Simulation summary

With r2SCAN+rVV10, we obtain for the reaction EtI → C2H4* + I* + H* (in which further bonds part too; EtI = iodoethane) on clean (0001) facet of Ru (1.01 nm² surface unit cell) (remark: a structure isn't fully relaxed; its electronic state is in doubt) a Bader charge of the reacting Ru atom at the transition state of -0.03 e, a Bader charge of the reacting C atom at the transition state of 0.02 e and a Bader charge of the reacting H atom at the transition state of -0.03 e.